First-principles data

r2SCAN+U predicts that AgMnPdO4 (space group Imma, #74) has a mean on site force constant (Ag) of 85 N/m, a mean on site force constant (Mn) of 268 N/m, a mean on site force constant (Pd) of 528 N/m and a mean on site force constant (O) of 197 N/m.
r2SCAN gives LaOSe (space group Cmce) a mean on site force constant (La) of 166 N/m, a mean on site force constant (O) of 113 N/m and a mean on site force constant (Se) of 105 N/m.
r2SCAN+U predicts that ZrVO4 (space group C2/m) has a mean on site force constant (Zr) of 384 N/m, a mean on site force constant (V) of 415 N/m and a mean on site force constant (O) of 221 N/m.
r2SCAN+rVV10 gives Rb2LuScS4 (space group P-3m1, #164) a mean on site force constant (Rb) of 44 N/m, a mean on site force constant (Lu) of 149 N/m, a mean on site force constant (Sc) of 117 N/m and a mean on site force constant (S) of 104 N/m.